First-principles data

- zinc-blende InAs [F-43m], interstitial B, charge +1: DFT-HSE06 (remark: from a small supercell, whose images affect the defect strongly) nearest-neighbor B–As distance 1.84 Å, B–As stretching force constant for the nearest As atom 24.7 eV/Å², nearest-neighbor B–In distance 2.25 Å, B–In stretching force constant for the nearest In atom 9.5 eV/Å², d(B–In) for the 2nd–4th nearest In atoms 3.14 Å, radial force constant kr between B and each of the 2nd to 4th closest neighbouring In atoms 0.2 eV/Å²